AlBP2 (Pmc21) / PET-OMat-S (machine-learned potential) / mixing energy relative to BP and AlP in the P63mc structure 203.3 meV per atom